Calculated properties

When Si<sub>2</sub>H<sub>6</sub>* → 2 SiH<sub>3</sub>* on mixed Ni/Si-terminated NiSi(111) with 1.7 CH<sub>2</sub>CHCH<sub>2</sub>/nm² preadsorbed (in-plane cell area 1.16 nm²) is calculated with rev-vdW-DF2 (remark: this method missed its lab check on clean surfaces' barriers; the saddle has no imaginary mode on a rigid slab; the surface itself rearranges; an earlier saddle may be higher), the reverse activation barrier from the separately adsorbed products is 1.47 eV and the energy of the transition state relative to the gas-phase reactant is -0.38 eV.

We ran r2SCAN+rVV10//rev-vdW-DF2 on the reaction SiH3CH3* → SiH2CH3* + H* on Si-terminated tetragonal MoSi2(112) precovered with 1.8 C6H6 per nm² (1.65 nm² cell) (remark: the same calculation in rev-vdW-DF2 missed its lab check on clean surfaces' barriers; an adsorbed state may be short-lived) and found that its reverse activation barrier from the separately adsorbed products is 1.28 eV.

When the elementary step HCHO* → HCO* + H* on C<sub>2</sub>H<sub>5</sub>-covered Ru(0001) with 5.9 preadsorbed C<sub>2</sub>H<sub>5</sub> per nm² (in-plane cell area 1.02 nm²) is calculated with rev-vdW-DF2 (remark: this method missed its lab check on clean surfaces' barriers; the layer rearranges into a higher form than its reference, and a lower one may exist; an adsorbed state may be short-lived), the reverse activation barrier from the separately adsorbed products is 0.57 eV.

When SiH<sub>2</sub>Cl<sub>2</sub>(ads) → SiHCl<sub>2</sub>(ads) + H(ads) on Si-terminated NbSi<sub>2</sub>(10-12), N(CH<sub>3</sub>)<sub>2</sub>-precovered at 3.9 nm⁻² (in-plane cell area 1.53 nm²) is calculated with rev-vdW-DF2 (remark: this method missed its lab check on clean surfaces' barriers; the surface itself rearranges; the layer rearranges into a higher form than its reference, and a lower one may exist; getting through the layer probably has a higher barrier), the reverse activation barrier from the separately adsorbed products is 0.29 eV and the energy of the transition state relative to the gas-phase reactant is -0.23 eV.

When SiH<sub>3</sub>Cl* → SiH<sub>2</sub>Cl* + H* on Co-precovered, Si-terminated CoSi<sub>2</sub>(111) (5.4 Co/nm²) (in-plane cell area 1.12 nm²) is calculated with optB88-vdW//rev-vdW-DF2 (remark: the same calculation in rev-vdW-DF2 missed its lab check on clean surfaces' barriers; DFT didn't follow the whole path; the top lies below the separated reactants or products), the reverse activation barrier from the separately adsorbed products is 0.16 eV and the energy of the transition state relative to the gas-phase reactant is -2.21 eV.

We ran optB88-vdW//rev-vdW-DF2 on the Si<sub>2</sub>H<sub>6</sub>* → 2 SiH<sub>3</sub>* reaction on silicon-terminated NiSi<sub>2</sub>(111) carrying a 1.7 nm⁻² PF<sub>3</sub> precoverage (in-plane cell area 1.15 nm²) (remark: the same calculation in rev-vdW-DF2 missed its lab check on clean surfaces' barriers; an adsorbed state may be short-lived; only an estimate, as no saddle converged) and found that its reverse activation barrier from the separately adsorbed products is 1.99 eV.

We ran rev-vdW-DF2 on BH<sub>3</sub>* + Cl* → BH<sub>2</sub>* + HCl* over Ir(111) at an Cl precoverage of 7.8 per nm² (in-plane cell area 1.03 nm²) (remark: this method missed its lab check on clean surfaces' barriers; the layer rearranges into a higher form than its reference, and a lower one may exist; an adsorbed state may be short-lived; the search may have missed a lower arrangement of the layer; further bonds break past the saddle) and found that its reverse activation barrier from the separately adsorbed products is 0.77 eV.

We ran optB88-vdW//rev-vdW-DF2 on MoO<sub>2</sub>(a) → MoO(a) + O(a) on the Mo(110) surface with a preadsorbed carbon density of 7.1 atoms/nm² (in-plane cell area 1.12 nm²) (remark: the same calculation in rev-vdW-DF2 missed its lab check on clean surfaces' barriers; the surface itself rearranges; the layer rearranges into a higher form than its reference, and a lower one may exist; the layer rearranges into a lower form than its reference; the layer has a lower arrangement that the search missed; the search may have missed a lower arrangement of the layer; may include a further rebuilding of the surface) and found that its reverse activation barrier from the separately adsorbed products is 2.10 eV.

When the surface step Si<sub>3</sub>H<sub>8</sub>(ads) → SiH<sub>3</sub>SiH<sub>2</sub>(ads) + SiH<sub>3</sub>(ads) on Co/Si-terminated CoSi(100) with a preadsorbed iPr-amd coverage of 1.3 nm⁻² (1.56 nm² cell, iPr-amd: N,N'-diisopropylacetamidinate) is calculated with RPBE//rev-vdW-DF2, the reverse activation barrier from the separately adsorbed products is 1.36 eV and the energy of the transition state relative to the gas-phase reactant is -0.63 eV.

We ran r2SCAN+rVV10//rev-vdW-DF2 on the reaction CH3CH2I* → CH3CHI* + H* on Rh(111) precovered with 1.9 (MeCp) per nm² (1.57 nm² cell) (remark: the same calculation in rev-vdW-DF2 missed its lab check on clean surfaces' barriers; an adsorbed state may be short-lived; only an estimate, as no saddle converged; the slab's lower magnetic state isn't used; further bonds break past the saddle; the top lies below the separated reactants or products) and found that its reverse activation barrier from the separately adsorbed products is -0.15 eV.

When Si<sub>2</sub>H<sub>6</sub>* → SiH<sub>3</sub>SiH<sub>2</sub>* + H* on Ru/Si-terminated CsCl-type RuSi(110) with 14.4 Si/nm² preadsorbed (in-plane cell area 0.97 nm²) is calculated with r2SCAN+rVV10//rev-vdW-DF2 (remark: the same calculation in rev-vdW-DF2 missed its lab check on clean surfaces' barriers; the surface itself rearranges), the reverse activation barrier from the separately adsorbed products is 1.08 eV.

We ran optB88-vdW//rev-vdW-DF2 on the reaction SiHCl3* → SiHCl2* + Cl* on Ni-terminated δ-Ni2Si(100) (axes b < a < c) precovered with 5.7 Cl per nm² (1.05 nm² cell) (remark: the same calculation in rev-vdW-DF2 missed its lab check on clean surfaces' barriers; the layer rearranges into a higher form than its reference, and a lower one may exist; the barrier may be too high, as the path starts above the reactants' lowest state) and found that its reverse activation barrier from the separately adsorbed products is 1.19 eV.

When CH<sub>2</sub>C* → CHC* + H* on C-precovered, Al-terminated Al<sub>3</sub>Ti(110) (10.7 C/nm²) (in-plane cell area 1.4 nm²) is calculated with optB88-vdW//rev-vdW-DF2 (remark: the same calculation in rev-vdW-DF2 missed its lab check on clean surfaces' barriers; the surface itself rearranges; the layer rearranges into a higher form than its reference, and a lower one may exist; the layer rearranges into a lower form than its reference; the layer has a lower arrangement that the search missed; counts from the reactant's rearranged layer; may include a further rebuilding of the surface), the reverse activation barrier from the separately adsorbed products is 0.96 eV.

We ran r2SCAN+rVV10//rev-vdW-DF2 on H<sub>2</sub>* → 2 H* on Si-terminated tetragonal WSi<sub>2</sub>(112) with 8.0 Cl atoms per nm² preadsorbed (in-plane cell area 1.24 nm²) (remark: the same calculation in rev-vdW-DF2 missed its lab check on clean surfaces' barriers; the surface itself rearranges; the layer rearranges into a lower form than its reference; the layer has a lower arrangement that the search missed; may include a further rebuilding of the surface; the products may have a lower form, or attract; the saddle is mainly another motion than the bond's breaking) and found that its reverse activation barrier from the separately adsorbed products is 0.53 eV.